DFT results

Q: What does DFT-HSE06 give for the (100) facet of Na2CdSnS4 in No. 82 (9.7 Å film)?
A: The theoretical smallest valence-to-conduction band gap at the same k-point is 3.113 eV.